Computed values

compound; space group; theory; remark; result
BiGa2FeO6; R3; DFT (PBEsol); not the ground state; Debye temperature from elastic wave velocities 438.5 K
C10H8Br2Cl2N2Pd; P-1; vdW-DF-C09; doubtful; me* 7.83 m₀
MgHf3Pt2; No. 123; DFT (PBEsol); without LO-TO splitting; maximum zone-center phonon frequency (no LO-TO splitting) 286 cm⁻¹
LiMgCoPb; F-43m; DFT (PBEsol); -; "average DOS within approximately ±0.2 eV of the Fermi level 0.705 states/eV per atom; average electron speed at the Fermi level 4.473 10⁵ m/s; spin polarization near EF -11.17 %; G_VRH 43.80 GPa; Young's modulus E in the Hill approximation 110.1 GPa; elastic stiffness coefficient c11 108.9 GPa"